We ran HSE06 on an indium–oxygen divacancy in GaInO4Zn (P2/m) (Ga and Zn ordered in rows, charge 0, spin 1/2, on the In site with 6 O at a mean 2.19 Å and the O site with 3 In and 1 Zn at a mean 2.12 Å, about Cs symmetry, nucleus: Zn with 5 O at 1.97 to 2.20 Å, 2.02 Å from the atom with the most spin) (remark: the isotropic part lacks core polarization) and found that its ⁶⁷Zn principal hyperfine coupling constant (smallest in magnitude) is -13.6 MHz, its zinc-67 hyperfine interaction along the principal axis of intermediate coupling strength is -19.3 MHz and its ⁶⁷Zn A-tensor principal value (largest by magnitude) is -19.8 MHz.
When Ta(HCl)N on N-terminated ε-TaN(10-11) is calculated with rev-vdW-DF2 (remark: this method missed its lab check; some starts fell apart, so it may be short-lived), the energy of formation from Ta(s), HCl(g), NH3(g) and H2(g) is -0.94 eV.
We ran detailed balance with unit sticking on optB88-vdW//rev-vdW-DF2 on MoO2(acac)2 adsorbed on Mo(321) (acac: acetylacetonate) (remark: the same calculation in rev-vdW-DF2 missed its lab check on binding energies; some starts fell apart, so it may be short-lived) and found that its log10 of the desorption rate constant in s⁻¹ at 200 °C is -48.9, its log10 of the desorption rate constant in s⁻¹ at 300 °C is -36.6 and its log10 of the desorption rate constant in s⁻¹ at 400 °C is -28.0.
We ran RPBE on rescaled r2SCAN geometries on a free-standing 1.84 nm thick (010) film of NiSi (Pnma) (11 atomic layers, with 3.5 N atoms/nm² adsorbed in an ordered layer on the top face, 300 K, current along [001]) (remark: not checked against measurements) and found that its ballistic Landauer conductance per unit width at μ − E_F = -0.2 eV is 7.69 G₀/nm, its ballistic Landauer conductance per unit width at μ − E_F = -0.1 eV is 7.27 G₀/nm, its ballistic Landauer conductance per unit width at μ − E_F = +0.1 eV is 7.64 G₀/nm and its ballistic Landauer conductance per unit width at μ − E_F = +0.2 eV is 8.27 G₀/nm.
When the first transition state in the aqueous oxidation of the Ge-Si bond of Ge(OH)3-SiH3 (a cluster model of SiGe) by peracetic acid (3 further explicit waters, etchant at 1 mol/L, multistep oxidation; at this point: Si-O forms and 2 H transfers) is calculated with ωB97M-V/SMD//B3LYP-D4, the Wiberg bond index of the Ge–Si bond to the leaving group is 0.87, the net atomic charge of the germanium centre from intrinsic atomic orbitals is 1.27 e and the IAO charge q(Si) of the leaving atom is 0.53 e.
When the reaction MoF6 → MoF6* (between the inhibitors) at a full inhibitor layer of butanal (bound by butanal → C4H7O* + ½ H2; 5.6 per nm²), less one molecule per cell, on bare TiN(100) surface (1.78 nm² cell) is calculated with optB88-vdW//r2SCAN+rVV10 (remark: not checked against measurements; a lower path may exist; the top may be a constrained point on the way into the layer), the apparent barrier (transition state vs. separated reactants) is -1.30 eV and the activation energy from the adsorbed state is 1.97 eV.
We ran r2SCAN-D4//ωB97X-D3(BJ) on the gas-phase dissociative ionization e⁻ + SnF4(SMe2) → SnF3(SMe2)⁺ + F + 2 e⁻ (remark: not checked against measurements) and found that its thermodynamic energy threshold E_thr at 0 K is 12.12 eV.
When the reaction HfCl4 → HfCl3* + Cl* at a full inhibitor layer of methanesulfonic acid (bound by MeSO3H + OH* → CH3SO3* + H2O; 4.2 per nm²), less one molecule per cell, on amorphous HfO2 with 6.7 OH per nm² (1.19 nm² cell, gas at 10 Pa) is calculated with transition-state theory on optB88-vdW//r2SCAN+rVV10 (remark: not checked against measurements; one patch of a glass that a learned potential made; other bonds change too; the product can fall back, so it assumes a further step that takes 1 s; the reference layer relaxed to a lower form; with estimated vibrations), the log10(net TOF / s⁻¹) at 150 °C, without competing reactions is -8.4, the log10(net TOF / s⁻¹) at 250 °C, without competing reactions is -8.8 and the log10(net TOF / s⁻¹) at 350 °C, without competing reactions is -9.5.
When hydrolytic Si–N scission by the acid H3O⁺(aq) in a Si(NHSiH3)3-NH2 cluster representing silicon nitride (3 further explicit waters, etchant at 1 mol/L, associative path) is calculated with ωB97M-V/SMD//B3LYP-D4 (remark: this method missed its lab check; ωB97M-V's Si-N barriers are far below those from measured etch rates), the Gibbs free energy barrier at 25 °C (largest rise from the reactants or any preceding minimum) is 30.7 kJ mol⁻¹, the log10 of the Eyring rate constant per bond (s⁻¹) at 25 °C and 1 M etchant is 7.4 and the log_10 of the per-bond second-order Eyring rate constant (M⁻¹ s⁻¹) at 25 °C in the dilute limit is 9.9.
We ran RPBE on r2SCAN+rVV10 geometries on one Co atom on free-standing monolayer 1T-HfS2 with two S vacancies, one in each face and as close as they can be (remark: not checked against measurements) and found that its permeation barrier across the sheet, referenced to the landing site is 1.74 eV.
When wurtzite AlN with Mg on 4.17% of the cation sites and Zr on 4.17% of the cation sites (stress-free, one quasi-random Al44Mg2Zr2N48 cell) is calculated with r2SCAN, the basal-plane static dielectric constant at fixed strain is 8.16 and the ε_33^S (static) is 9.99.
When one Cr atom on free-standing pristine monolayer 1H-MoS2 is calculated with RPBE on r2SCAN+rVV10 geometries (remark: the same calculation in r2SCAN+rVV10 missed its lab check), the adsorption energy at the most stable site, relative to the isolated atom (positive = bound) is 0.83 eV and the ΔE_TS for atom permeation, referenced to the gas-phase atom is 1.80 eV.
We ran LAK on r2SCAN geometries on an O atom (neighbours Ga at 1.84 Å (which has 5 O), Ga at 1.86 Å (4 O), Ga at 2.06 Å (5 O); 2.51 Å from the defect) at interstitial H (charge -1; as H on metal; nearest metals Ga at 1.6 Å, Ga at 2.6 Å, Ga at 3.1 Å, Ga at 3.2 Å and Ga at 3.3 Å) in amorphous In-Ga oxide (In:Ga = 1:5) (remark: such values missed their lab check; a learned potential made the glass; usually not the lowest form at this charge) and found that its ¹⁷O NMR quadrupolar coupling parameter C_Q is 6.26 MHz and its η (EFG) is 0.59.
When the reaction RuCpEt(CO)2 → Ru(C5H5)Et(CO)* + CO (RuCpEt(CO)2 = dicarbonyl(cyclopentadienyl)(ethyl)ruthenium) at a full inhibitor layer of acetic acid (bound by AcOH + OH* → C2H3O2* + H2O; 0.7 per nm²) on methylated amorphous SiO2 with 2.8 Si-CH3/nm² and 1.4 OH/nm² (model of SiOCH) (1.45 nm² cell, gas at 10 Pa) is calculated with transition-state theory on rev-vdW-DF2//r2SCAN+rVV10 (remark: not checked against measurements; from a constrained structure, not a true saddle; one patch of a glass that a learned potential made; the slab may have a lower form; with estimated vibrations), the log10(net TOF / s⁻¹) at 150 °C, without competing reactions is -22.9, the log10(net TOF / s⁻¹) at 250 °C, without competing reactions is -18.8 and the log10(net TOF / s⁻¹) at 350 °C, without competing reactions is -16.0.
We ran LDA on PBEsol geometries on randomly located oxygen interstitial defects (O_i) in Al3Ni2 (P-3m1) (12.0 per 100 lattice sites, begun on the site that a DFT search chose) (remark: the interstitials may not be on their most stable site; many interstitials left their starting site; not fully relaxed) and found that its DOS at E_F is 0.26 states/(eV atom).
We ran HSE06 on (Ca, Zr)-codoped w-Al0.75Sc0.25N with Ca on 4.17% and Zr on 4.17% of cation sites (stress-free, one quasi-random Al32Sc12Zr2Ca2N48 cell) (remark: the same calculation in r2SCAN+rVV10 missed its lab check) and found that its electronic dielectric constant in the basal plane is 4.77 and its electronic contribution-only relative permittivity ε_∞,33, 3 ∥ c is 4.98.